{"compound": "orthorhombic CuLiSc₄", "space_group": "Cmmm, #65", "method": "PET-OMat-S (machine-learned potential)", "bulk modulus B [GPa]": 54}
{"compound": "tetragonal InY₅", "space_group": "P4/mmm, #123", "method": "r2SCAN", "bulk modulus B [GPa]": 43}
{"compound": "BaBi2ZrO6", "space_group": "R-3", "method": "MACE-MPA-0 (machine-learned potential)", "bulk modulus B [GPa]": 60}
{"compound": "monoclinic SrAg₂O₂", "space_group": "C2/c, #15", "method": "r2SCAN", "remark": "doubtful: the cell is unstable against strain in DFT", "bulk modulus B [GPa]": 75}
{"compound": "cubic ZrY₃O", "space_group": "Pm3̄m, #221", "method": "r2SCAN", "bulk modulus B [GPa]": 77}
{"compound": "SiSSe", "space_group": "I212121", "method": "r2SCAN", "bulk modulus B [GPa]": 27}
{"compound": "TaTiMo2", "space_group": "Cmmm", "method": "PBEsol", "bulk modulus B [GPa]": 214}
{"compound": "trigonal TlGeP", "space_group": "P3m1, #156", "method": "HSE06", "bulk modulus B [GPa]": 59}
{"compound": "rhombohedral Al₆InP₇", "space_group": "R3m, #160", "method": "PBEsol", "bulk modulus B [GPa]": 84}
{"compound": "rhombohedral Al₄GaAs₅", "space_group": "R3m, #160", "method": "PET-OMAD-S+D3(BJ) (machine-learned potential)", "bulk modulus B [GPa]": 72}
{"compound": "tetragonal Ni₅SiAs", "space_group": "P4/mmm, #123", "method": "HSE03", "bulk modulus B [GPa]": 200}
{"compound": "tetragonal In₄GeSb₂S", "space_group": "I4̄2m, #121", "method": "PBEsol", "bulk modulus B [GPa]": 45}
{"compound": "tetragonal Hg₃PbS₄", "space_group": "I4̄2m, #121", "method": "MACE-MPA-0 (machine-learned potential)", "bulk modulus B [GPa]": 39}
{"compound": "rhombohedral InScS₂", "space_group": "R3̄m, #166", "method": "PET-MAD-S 1.6+D3(BJ) (machine-learned potential)", "bulk modulus B [GPa]": 53}
{"compound": "orthorhombic Bi₂Sn₂Ca₃Ba", "space_group": "Fmmm, #69", "method": "PBEsol", "bulk modulus B [GPa]": 38}
{"compound": "BaSrPt2As2", "space_group": "P-3m1", "method": "HSE06", "bulk modulus B [GPa]": 77}